Computed values

* layered hexagonal phase of Ga₀.₇₅Sc₀.₂₅N with a lanthanum cation fraction of 8.33%, constrained to stay flat, stress-free, one quasi-random Ga32Sc12La4N48 cell: DFT-LDA (remark: not checked against measurements) energy difference from the wurtzite phase, E − E_wurtzite 235.7 meV per formula unit
* OH-terminated β-Ga₂O₃(010) (5.8 terminal and 5.8 bridging groups per nm²) with 5.8 HCl adsorbed per nm², removal of one surface atom as H2O(g), 1.37 nm² cell: r²SCAN+rVV10 (remark: not checked against measurements; a rebuilt layer, which a real surface needn't reach; an upper bound) lowest-energy removal cost among the sites examined, any ligands taken off the surface 1.03 eV